{"formula": "Cu on Si sites at the (211) twin boundary in C11b MoSi2", "case": "solute swapped for a Si atom 1.2 Å from the plane of the boundary, one per 0.85 nm² of boundary area", "xc": "r2SCAN", "remark": "not checked against measurements", "E_seg vs. substitutional solute in bulk MoSi2 (E_seg < 0: segregation favored) [eV]": -0.84}
{"formula": "P substituting for Si at the coincidence interface of tetragonal MoSi2(110) with Ti-terminated TiN(111)", "case": "one solute atom per 0.71 nm², matched at 4:9 surface cells, rotated by 0.1°, TiN strained by 0.9% and 0.6%", "xc": "PBEsol", "remark": "not checked against measurements; an idealized interface, with no sites tried inside the TiN", "segregation energy at the most stable site, relative to a substitutional site in bulk MoSi2 (negative = favorable segregation) [eV]": -0.61}